| Crystal | Space group | Functional | Theoretical electronic band gap [eV] |
|---|---|---|---|
| TiP | Fm-3m, No. 225 | r2SCAN meta-GGA | 0.00 |
| Fe₂NiPb | P4/mmm, No. 123 | r²SCAN+SOC | 0.00 |